Calculated properties

Si₂H₆ adsorbed on single-layer WS₂ without a substrate, adsorbed as the whole molecule, 0.72 per square nanometre by r2SCAN+rVV10 -> vacuum level shift ΔE_vac due to adsorption -0.01 eV